First-principles data

According to LAK on r2SCAN geometries, a Ga atom (bonded to 4 O; 3.15 Å from the defect) at an O vacancy holding two H (charge +2; as one H on metal and a hydroxyl; the missing O was bonded to 2 In, 1 Ga and 1 Zn; nearest metals Ga at 1.7 Å, Zn at 2.0 Å, In at 2.6 Å, In at 2.9 Å and Ga at 3.1 Å) in amorphous InGaZnO4 of low density (5.53 g/cm³) (remark: such values missed their lab check; a learned potential made the glass) has a NQCC C_Q for Ga-71 of -25.2 MHz.